WMoZn$_{12}$ (space group R$\bar{3}$m) (-4.5% biaxial strain parallel to (0001)) was studied in PW91, where its largest spin moment on one atom equals 0.073 μB, its energy relative to the unstrained cell equals 60.90 meV/atom and its mean in-plane stress, positive in tension equals -14.49 GPa. Li$_2$NbSbO$_6$ (space group R$\bar{3}$) was studied in SevenNet-l3i5 (machine-learned potential), where its volume equals 11.0 Å³ per atom.